Simulation summary

Q: What does r2SCAN give for Al1 Ga3 Y3 [C2/m]?
A: The per-atom electron population of the occupied Y(4d) states is 2.0, the normalized first moment of the occupied Y 4d projected density of states about EF is -1.76 eV, the per-atom electron population of the occupied Ga(4s) states is 1.1, the normalized first moment of the occupied Ga 4s projected density of states about EF is -6.50 eV, the per-atom electron population of the occupied Ga(4p) states is 2.4 and the normalized first moment of the occupied Ga 4p projected density of states about EF is -2.24 eV.